DFT results

ScCo$_{3}$C (space group Pm$\bar{3}$m, cubic) by PBEsol -> density 7.297 g/cm³, average nearest-neighbor distance 2.036 Å, unit-cell parameter a 3.761 Å, average of the 12 shortest interatomic distances from the Sc site 2.659 Å
NaGaS$_{2}$ (space group I4/mcm, tetragonal) by PBEsol -> density 3.305 g/cm³, average nearest-neighbor distance 2.503 Å, unit-cell parameter a 7.182 Å, unit-cell parameter c 6.111 Å
Y$_{3}$Ga$_{2}$Al$_{3}$N$_{8}$ (space group P3m1, trigonal) by PBE -> density 4.541 g/cm³, average nearest-neighbor distance 1.997 Å, unit-cell parameter a 3.390 Å, unit-cell parameter c 22.01 Å, average of the 4 shortest interatomic distances from the Y site 2.199 Å
Na6CSe (space group P-6m2) by PBE -> density 2.045 g/cm³, average nearest-neighbor distance 2.689 Å, unit-cell parameter a 4.924 Å, unit-cell parameter c 8.854 Å, average of the 11 shortest interatomic distances from the Se site 3.201 Å